Crystal & Symmetry & Case & Method & Remark & Result & expt. \\
\hline
Al–0.15% Y with a grain size of 200 nm and Σ5(310) grain boundaries & - & - & PBE & - & segregation energy E_seg -1.41 eV & - \\
aluminum-doped 4H-SiC with a doping concentration of 10^20.2 cm⁻³, annealed at 1200 °C after growth at 2000 °C, an anion share of 1 and a hydrogen pressure of 10^−1 bar & - & - & VASP (PBEsol with hybrid band edges) & hydrogen from H2 or its compound with the anion, whichever gives it the lower chemical potential & log10 of the free hole concentration p in cm⁻³ 17.78; acceptor ionization energy 0.354 eV; log10 of the compensating charge concentration in cm⁻³ 18.01; thermodynamic supersaturation 0.0679 eV & - \\
rhombohedral MgTiN₂ & #166 & - & r²SCAN & - & magnetic moment per atom 0.00 μ_B/atom & - \\
orthorhombic Ca₃Si₄ & #71 & - & r²SCAN & - & magnetic moment per atom 0.00 μ_B/atom & - \\
rhombohedral boron subarsenide & #166 & - & HSE06+D3 & - & volume 8.9 Å^3/atom & - \\
tetragonal La₂Cu₂In(201) & #127 & - & RPBE & - & energy of oxygen adsorption with the revised Perdew–Burke–Ernzerhof (RPBE) functional -2.03 eV; energy of adsorption of CH₃ (GGA-RPBE) 0.48 eV; RPBE ΔΔE_ads (O − CH₃) -2.51 eV & - \\
pyrite-type Ir₃Te₈(101̄1) & #148 & - & RPBE & - & energy of hydrogen adsorption with the revised Perdew–Burke–Ernzerhof (RPBE) functional -0.62 eV; energy of sulfur adsorption with the revised Perdew–Burke–Ernzerhof (RPBE) functional 0.06 eV; RPBE adsorption energy difference E_ads(H) − E_ads(S) -0.68 eV & - \\
WS2 with 10% WSe2, doped with 10^20.56 cm⁻³ Nb, grown at 1100 °C with anion share 0.77 and 10^−4 bar of hydrogen, annealed at 550 °C & - & - & our DFT code (r²SCAN) & hydrogen from H2 or its compound with the anion, whichever gives it the lower chemical potential & log10 of the free hole concentration p in cm⁻³ 20.56; thermodynamic supersaturation -0.239 eV & - \\
Ba in GaN & - & - & VASP (PBE) & - & defect level above the VBM 0.8466 eV; peak temperature in deep level transient spectroscopy 517 K; luminescence photon energy 2.26 eV; radiative capture coefficient Cn 0.519 10⁻¹³ cm³/s & - \\
tetragonal BaSc₂Rh₄ & #123 & - & r²SCAN & - & volume 20.7 Å^3/atom & - \\
crystal of WSe₂ grown at anion share 0.9 and a temperature of 1100 °C, with niobium doping of 10^20 per cm³ & - & - & our DFT code (r²SCAN) & in holes, at the solubility limit & base-10 logarithm of the doping limit per cm³ 20.80 & - \\
ThRuSi3 & I4mm & (110) surface & r²SCAN+rVV10 & - & specific surface energy 1.81 J m⁻² & - \\
tetragonal cesium cadmium orthophosphate & #82 & - & r²SCAN+U, scaled to measurement & - & r2SCAN+U-derived photon energy of Mn(II) emission 2.49 eV & - \\
Si: the Si(001) surface with 1 B and 2 Si added, structure e9df77 & - & - & our DFT code (PBEsol) & - & energy relative to the starting structure -2.79 eV & - \\
cubic LuOsGa₃ & #221 & - & r²SCAN & - & theoretical energy gap 0.00 eV & - \\
Ir/3-layer MgS/Si(110) heterostructure & - & - & our DFT code (PBE) & - & electron barrier height 1.07 eV; log10 of the gap-state density at midgap 12.34 per eV and cm²; work of separation (WoS) 1.27 J m⁻² & - \\
rhombohedral CaNiO₃ & #148 & - & r²SCAN+U & - & mass density 4.36 g/cm3; formation energy ΔEcp relative to the most competing phases 115 meV per atom & - \\
cubic Hf₃SnB & #221 & - & r²SCAN+rVV10 & - & mass density 11.68 g/cm3; formation energy ΔEcp relative to the most competing phases 132 meV per atom; cohesive energy per atom 6.43 eV/atom; Fermi-level density of states 0.45 per eV per atom & - \\
rhombohedral TlZrTe₂(0001) & #166 & - & r²SCAN+rVV10 & - & work function 2.97 eV & - \\
rhombohedral LiY₂Rh₃(101̄1) & #166 & - & r²SCAN & - & specific surface energy 1.54 J m⁻² & - \\
cubic Ni₂ZrSn(110) & #225 & spin-restricted & r²SCAN & - & work function 4.04 eV & - \\
orthorhombic PtIrCl₈(001) & #21 & differently terminated & r²SCAN+rVV10 & - & specific surface energy 0.40 J m⁻² & - \\
cubic Ag₂ZnCl₄ & #227 & - & r²SCAN+rVV10 & - & magnetic moment per atom 0.00 μ_B/atom & - \\
InAlO3 & C2/m & - & r²SCAN & - & volume 11.8 Å^3/atom & - \\
Sn recoil in GaAs under +1.5% strain & - & - & PBEsol & - & Frenkel pair energy 5.08 eV; relaxation volume of the defect pair 1.65 Å3 & - \\
Pd6InPo & P4/mmm & - & r²SCAN & - & mass density 11.88 g/cm3; formation energy ΔEcp relative to the most competing phases 20 meV per atom; cohesive energy per atom 3.96 eV/atom; Fermi-level density of states 0.49 per eV per atom & - \\
monoclinic Rb₂BeO₂ & #14 & - & r²SCAN & - & magnetic moment per atom 0.00 μ_B/atom & - \\
Si(O)–O–Si dimer capped with H₂N on the left and H on the right (+0.5% strain) & - & - & VASP (PBE, half hole) & - & O 1s binding energy shift -0.77 eV; Si 2p CLS (left atom) 1.82 eV; Si 2p binding energy shift of the right atom 1.17 eV & - \\
1T-hafnium(IV) sulfide & - & - & r²SCAN+rVV10 & - & magnetic moment per atom 0.00 μ_B/atom & - \\
CsCo2O4 & I-4 & - & r²SCAN+U & - & volume 19.5 Å^3/atom & - \\
I-Cu2WS4 & I-42m & (001) surface & r²SCAN+rVV10 & - & depth of the valence band maximum below the vacuum level in semilocal DFT 5.81 eV; EA (semi-local DFT) 4.26 eV & - \\
trigonal magnesium dibromide & #164 & - & HSE06 & - & theoretical minimum vertical gap between the valence and conduction bands 5.58 eV & band gap 8.2 eV \\